Within r2SCAN, a (010)-oriented surface of monoclinic AcLaS4 in Cm (10.3 Å thick) is found to have a CBM depth below vacuum of 2.7 eV.

A (001)-oriented surface of triclinic Y6CoBr10 in P-1 (8.4 Å thick) was studied in HSE06, where its CBM depth below vacuum equals 3.4 eV.

The (100) surface of Cs2MoOCl5 in I4mm (3.6 Å film) was studied in r2SCAN, where its CBM depth below vacuum equals 4.1 eV.

Within N12, a (11-20)-oriented surface of rhombohedral Mg2Zn3S4Te in R3m (7.9 Å thick) is found to have a CBM depth below vacuum of 3.2 eV.